crystal; system; method; remark; result
reaction MoCp(NO)* → Mo(Cp)* + NO* on Mo(321); -; rev-vdW-DF2; "this method missed its lab check; a lower path, on which other bonds change too, may exist"; reaction barrier measured from the adsorbed reactant 0.81 eV
amorphous In-Ga-Zn-O (In:Ga:Zn = 10:1:1); "O atom (neighbours Ga at 1.87 Å (which has 4 O), In at 2.11 Å (4 O), In at 2.15 Å (5 O); 2.5 Å from the defect) at an O vacancy (charge 0; the missing O was bonded to 3 In; nearest metals In at 1.8 Å, In at 2.3 Å, In at 2.3 Å, In at 3.1 Å and In at 3.6 Å), 1 eV broadening, energies calibrated against the measured ZnO peak"; r²SCAN with a full core hole; "such values missed their lab check; a learned potential made the glass; it may ionize in a larger cell"; "O K-edge absorption threshold (taken at a cross-section of 0.25 Mb) 531.43 eV; center of mass of the O K-edge XAS spectrum between 528 and 548 eV 538.35 eV; photon energy of the 1st of 3 absorption maxima at the oxygen K edge 534.2 eV; O K-edge absorption peak energy (2nd of 3 peaks) 537.0 eV; hν at O K-edge XAS peak 3 of 3 545.6 eV"